First-principles data

Task: estimate the RPBE//r2SCAN+rVV10 result for the reaction Ge2H6(g) → GeH3* + GeH3* (dissociative adsorption) at the two atoms of one dimer (bare Ge and bare Ge) on pseudomorphic Ge0.875Sn0.125(001)-2×1 on the Ge lattice (−1.9% strain), with co-adsorbed H on sites surrounding the reaction site (2.56 nm² surface cell) (remark: not checked against measurements; one random arrangement of the alloy).
Answer: adsorption energy before reaction (negative if bound) 0.27 eV and reaction energy (from the separated reactants to the product) -1.05 eV

Task: estimate the RPBE//r2SCAN+rVV10 result for the etch step (*GeF)(*Si)2SiF + HF(g) → (*GeF)(*Si)SiF2 + *SiH (HF breaking the Si-Si back bond) on (2×1) Si0.5Ge0.5(100) with one fluorine atom chemisorbed on each atom of the surface dimers (scission of the 2.36 Å bond at the Si center initially coordinated by one F (1.60 Å), two Si (2.35, 2.36 Å) and one Ge (2.47 Å), 1.22 nm² cell) (remark: not checked against measurements; one random arrangement of the alloy).
Answer: adsorption energy before reaction (negative if bound) -0.13 eV and reaction energy (from the separated reactants to the product) -0.39 eV

Task: estimate the rev-vdW-DF2//r2SCAN+rVV10 result for the reaction Ga(CH3)3(g) + H* → Ga(CH3)2* + CH4(g) (exchange with a surface group; the molecule's C atom bonds to the surface group's H atom, and the rest of the molecule stays on the surface) at a surface N atom on hydrogen-covered GaN(000-1) (fractional H surface coverage 0.75, slab supercell with 1.05 nm² surface area per side) (remark: not checked against measurements).
Answer: adsorption energy before reaction (negative if bound) -1.52 eV, reaction energy (from the separated reactants to the separated products) -0.90 eV, reaction energy (from the separated reactants to the adsorbed products, before desorption) -1.05 eV and desorption energy of the gaseous product 0.14 eV

Q: What does rev-vdW-DF2//r2SCAN+rVV10 give for the etch step (*O)2SiF(OH) + HF(g) → (*O)SiF2(OH) + *OH (HF breaking the Si-O back bond) on amorphous SiO2 surface with an OH density of 4.1 nm⁻² (1.45 nm² cell, Si site starting with one 1.59 Å bond to F and 1.59, 1.61 and 1.63 Å bonds to O) (remark: not checked against measurements; one patch of a glass that a learned potential made; one site of one small amorphous model; the reference surface relaxed to a lower form; the surface is metastable, as it has a lower form)?
A: The adsorption energy before reaction (negative if bound) is -0.68 eV, the reaction energy (from the separated reactants to the product) is -0.28 eV and the reaction energy (from the separated reactants to the product, at the best site found) is -0.68 eV.